Calculated properties

Compound & Theory & Shortest distance to an Al atom at the most stable adsorption site [angstrom] & z_ad − z_top(clean) at the lowest-energy site [angstrom] & abs(m_s) of the adatom from Hirshfeld partitioning, lowest-energy adsorption site [μB] \\
\hline
lone V ad-atom on Al(100) & r2SCAN+rVV10 & 2.65 & 1.64 & 3.25 \\